We ran PET-OMat-S (machine-learned potential) on monoclinic Sn2Ni3CoY4 [Cm] (remark: doubtful: it relaxed to a cell whose proportions differ from the given one's by over 8%) and found that its bulk modulus B0 is 83 GPa.
We ran MACE-MPA-0 (machine-learned potential) on orthorhombic Ga2BaSi2 [Cmcm] and found that its bulk modulus B0 is 54 GPa.